Ge2 Ni1 Pt1 (Pmn2₁, orthorhombic) by DFT (r2SCAN) -> average Bader charge of Ni 0.00 e, average Bader charge of Pt -0.81 e, average Bader charge of Ge 0.41 e
In1 Ir1 Zn1 (Pmmm, orthorhombic) by DFT (r2SCAN) -> size of the In NMR quadrupolar coupling CQ 650 MHz, highest In NQR frequency 106 MHz
β-Li2SO4 (P21/c) by DFT (r2SCAN) -> 46 component of the elastic stiffness tensor in Voigt notation -4.3 GPa
B2 O6 Rb3 Sr1 (P3̄m1, trigonal) by DFT (r2SCAN) -> imaginary dielectric function ε2 (interband only) at 3 eV 0.00, imaginary dielectric function ε2 (interband only) at 5 eV 0.08
Cd1 Cl8 Pb3 (C222, orthorhombic) by r2SCAN+rVV10 -> m*_DOS (electrons) 0.81 m₀, conduction-band effective DOS at room temperature 1.8e+19 cm⁻³, energy distance from the lowest conduction band to the next 0.13 eV, hole eff. mass 0.45 m₀, hole density-of-states effective mass 0.95 m₀, effective valence band density of states (300 K) 2.3e+19 cm⁻³
Fr2 O7 Ra1 U2 (I4/mmm, tetragonal) by r2SCAN+U -> U spin moment magnitude (with SOC) 0.80 Bohr magnetons
La1 Pd5 Sb2 (Immm, orthorhombic) by DFT (r2SCAN) -> unscreened Drude plasma energy 3.37 eV, minimum principal-axis bare plasma energy ħω_p,min 2.94 eV, lowest volume plasmon energy Ep 12.75 eV, plasmonic figure of merit −ε′/ε″ at 633 nm 0.21, opaque-surface solar absorptance α_sol 42 %, visible transmittance T_vis at a film thickness of 10 nm 35 %
La2 Rh3 Ru1 Sb4 (P4̄m2, tetragonal) by DFT (r2SCAN) -> reflectance at 450 nm 39 %, reflectance at 550 nm 47 %, reflectance at 633 nm 51 %, reflectance at 650 nm 52 %
Gd1 Ni4 P2 (P4₂/mnm, tetragonal) by DFT (r2SCAN) -> DOS at EF 0.73 per eV per atom
Al2 Au1 Cu3 Zr2 (P3m1, trigonal) by DFT (r2SCAN) -> calculated fundamental gap including spin–orbit effects 0.00 eV
HfTiRh2 (Fm-3m) by DFT (r2SCAN) -> volume per atom 16.0 Å³ per atom
Cl4 Np1 O2 Tl2 (C2/m, monoclinic) by r2SCAN+rVV10 -> net spin moment 0.11 μB per atom
RhPt3 (I4/mmm) by DFT (r2SCAN) -> average interband contribution to Im(ε) in the 800–2500 nm range 68
Nb2Se2S (P21/m) by DFT (r2SCAN) -> imaginary dielectric function ε2 (interband only) at 0.5 eV 38, imaginary dielectric function ε2 (interband only) at 0.75 eV 23, imaginary dielectric function ε2 (interband only) at 1 eV 15, imaginary dielectric function ε2 (interband only) at 1.25 eV 9.4, imaginary dielectric function ε2 (interband only) at 1.5 eV 7.0, imaginary dielectric function ε2 (interband only) at 2 eV 9.8
Pd1 Se2 Te1 Y4 (P2/m, monoclinic) by r2SCAN+rVV10 -> Y 4d PDOS at EF (states/eV/Y atom) 0.86, Pd 4d PDOS at EF (states/eV/Pd atom) 0.10, Te 5s PDOS at EF (states/eV/Te atom) 0.006, Te 5p PDOS at EF (states/eV/Te atom) 0.090, Se 4p PDOS at EF (states/eV/Se atom) 0.081
CTAS (Ca₃Al₃TaSi₂O₁₄) by DFT (r2SCAN) -> VB1–VB2 splitting 0.00 eV
MnTiS4 (P2/m) by r2SCAN+rVV10 -> conduction-band mass along the layers 0.70 m₀, m*_DOS (electrons) 2.8 m₀, conduction-band effective DOS at room temperature 1.2e+20 cm⁻³, energy separation to the next conduction band of the same spin 0.03 eV, hole eff. mass 0.34 m₀, effective hole mass in the layer plane 0.23 m₀
LaFe5Al7 (Imm2) by DFT (r2SCAN) -> volume per atom 15.2 Å³ per atom
CdGa2SeS3 (P1) by r2SCAN shifted to the HSE06 gap -> threshold energy for direct absorption of 1 per micrometer 3.07 eV, calculated absorption onset energy minus bandgap 0.08 eV, threshold energy for direct absorption of 10 per micrometer 3.95 eV, direct absorption coefficient at 589 nm 0.00 per μm, ideal PCE at 0.5 μm absorber thickness (direct transitions only) 3.9 %
FeCoB2 (Amm2) by DFT (r2SCAN) -> G 165 GPa, E 415 GPa, Poisson ratio (ν) 0.26, crystallographic density Dx 7.27 g/cm³, K 284 GPa, A^U 0.27
Ga1 Ni2 Zn1 (P4/mmm, tetragonal) by DFT (r2SCAN) -> average QTAIM atomic volume of Ni 12.1 Å^3, average QTAIM atomic volume of Zn 11.3 Å^3, average QTAIM atomic volume of Ga 11.6 Å^3
Sr3Au8 (Immm) by DFT (r2SCAN) -> volume per atom 24.2 Å³ per atom
Ag3F8 (P21/c) by DFT (r2SCAN) -> 11 component of the elastic stiffness tensor in Voigt notation 39.3 GPa, 12 component of the elastic stiffness tensor in Voigt notation 16.8 GPa, 13 component of the elastic stiffness tensor in Voigt notation 15.3 GPa, 22 component of the elastic stiffness tensor in Voigt notation 53.5 GPa, 23 component of the elastic stiffness tensor in Voigt notation 21.0 GPa, 33 component of the elastic stiffness tensor in Voigt notation 72.5 GPa
La3 Pd1 Pt2 Sn3 (P6̄2m, hexagonal) by DFT (r2SCAN) -> lanthanum 5d occupation number per atom 2.1, occupied La 5d band center relative to the Fermi level -2.84 eV, lanthanum 4f occupation number per atom 0.2, occupied La 4f band center relative to the Fermi level -2.23 eV, palladium 4d occupation number per atom 9.2, occupied Pd 4d band center relative to the Fermi level -3.71 eV
Bi1 Cd1 Sb1 (C2/m, monoclinic) by r2SCAN+rVV10 -> reflectance at 450 nm 77 %, reflectance at 550 nm 80 %, reflectance at 633 nm 82 %, reflectance at 650 nm 83 %
Ce1 S1 Se1 Y1 (R3m, rhombohedral) by DFT (r2SCAN) -> average interband contribution to Im(ε) in the 800–2500 nm range 30
Al5 Si1 (Cm, monoclinic) by DFT (r2SCAN) -> electric field gradient Vzz at Si 1.46 ×10²¹ V/m², EFG asymmetry (Si) 0.31
B4 Ho1 Ni1 (I4/mmm, tetragonal) by DFT (r2SCAN) -> volume per atom 9.9 Å³ per atom
Ni3GeB (P63/mmc) by DFT (r2SCAN) (remark: metallic, and in good metals electrons carry most of the heat) -> K/G 2.57, longitudinal wave speed cL 6.12 km s⁻¹, shear wave velocity 3.10 km s⁻¹, average sound speed v_avg 3.47 km s⁻¹, Debye temperature TD 473 K, lower limit of lattice thermal conductivity 1.4 W/(m·K)
Ga1 K1 Se3 (P1, triclinic) by r2SCAN+rVV10 -> electron effective mass 1.20 m₀
Mg3 N4 Re1 (Pmn2₁, orthorhombic) by DFT (r2SCAN) -> electric field gradient Vzz at Re -15.3 ×10²¹ V/m², EFG asymmetry (Re) 0.36, size of the Re NMR quadrupolar coupling CQ 716 MHz, highest Re NQR frequency 210 MHz
SrPdAgSb2 (P4/nmm) by DFT (r2SCAN) -> imaginary dielectric function ε2 (interband only) at 0.5 eV 58, imaginary dielectric function ε2 (interband only) at 0.75 eV 42, imaginary dielectric function ε2 (interband only) at 1 eV 23, imaginary dielectric function ε2 (interband only) at 1.25 eV 20, imaginary dielectric function ε2 (interband only) at 1.5 eV 12, imaginary dielectric function ε2 (interband only) at 2 eV 4.9